DFT results

* trigonal ScZrSnC [#164]: DFT-r2SCAN unscreened plasma frequency 3.87 eV, square root of the mean-square Fermi velocity 4.55 ×10⁵ m/s, interconnect figure of merit ρλ 18.0 ×10⁻¹⁶ Ω m², smallest intraband plasma frequency 1.77 eV, largest principal plasma frequency 4.57 eV, resistivity–mean free path product along the best axis 13.4 ×10⁻¹⁶ Ω m²
* hexagonal La3FeAl3Ge2 [#189]: DFT-r2SCAN unscreened plasma frequency 0.64 eV, square root of the mean-square Fermi velocity 1.46 ×10⁵ m/s, interconnect figure of merit ρλ 205 ×10⁻¹⁶ Ω m², smallest intraband plasma frequency 0.55 eV, largest principal plasma frequency 0.79 eV, resistivity–mean free path product along the best axis 135 ×10⁻¹⁶ Ω m²
* SrAg5Zn7 [Imm2]: DFT-r2SCAN unscreened plasma frequency 5.89 eV, square root of the mean-square Fermi velocity 7.60 ×10⁵ m/s, interconnect figure of merit ρλ 11.8 ×10⁻¹⁶ Ω m², smallest intraband plasma frequency 5.70 eV, largest principal plasma frequency 5.99 eV, resistivity–mean free path product along the best axis 11.5 ×10⁻¹⁶ Ω m²
* La2Pd5Sn [I4mm]: DFT-r2SCAN unscreened plasma frequency 1.77 eV, square root of the mean-square Fermi velocity 4.77 ×10⁵ m/s, interconnect figure of merit ρλ 83.0 ×10⁻¹⁶ Ω m², smallest intraband plasma frequency 1.61 eV, largest principal plasma frequency 2.05 eV, resistivity–mean free path product along the best axis 55.8 ×10⁻¹⁶ Ω m²
* rhombohedral Gd2Zn17 [#166]: DFT-r2SCAN unscreened plasma frequency 3.95 eV, square root of the mean-square Fermi velocity 6.69 ×10⁵ m/s, interconnect figure of merit ρλ 22.0 ×10⁻¹⁶ Ω m², smallest intraband plasma frequency 3.92 eV, largest principal plasma frequency 3.99 eV, resistivity–mean free path product along the best axis 21.9 ×10⁻¹⁶ Ω m²
* tetragonal Y2Ni3PdGe4 [#115]: DFT-r2SCAN unscreened plasma frequency 4.66 eV, square root of the mean-square Fermi velocity 5.08 ×10⁵ m/s, interconnect figure of merit ρλ 12.1 ×10⁻¹⁶ Ω m², smallest intraband plasma frequency 3.73 eV, largest principal plasma frequency 5.06 eV, resistivity–mean free path product along the best axis 10.2 ×10⁻¹⁶ Ω m²
* monoclinic Ca2PdInO6 [#14]: DFT-r2SCAN unscreened plasma frequency 1.06 eV, square root of the mean-square Fermi velocity 1.05 ×10⁵ m/s, interconnect figure of merit ρλ 49.7 ×10⁻¹⁶ Ω m², smallest intraband plasma frequency 1.03 eV, largest principal plasma frequency 1.11 eV, resistivity–mean free path product along the best axis 45.8 ×10⁻¹⁶ Ω m²
* orthorhombic CaNi2Zn5 [#71]: DFT-r2SCAN unscreened plasma frequency 5.34 eV, square root of the mean-square Fermi velocity 6.19 ×10⁵ m/s, interconnect figure of merit ρλ 11.4 ×10⁻¹⁶ Ω m², smallest intraband plasma frequency 4.97 eV, largest principal plasma frequency 5.80 eV, resistivity–mean free path product along the best axis 9.73 ×10⁻¹⁶ Ω m²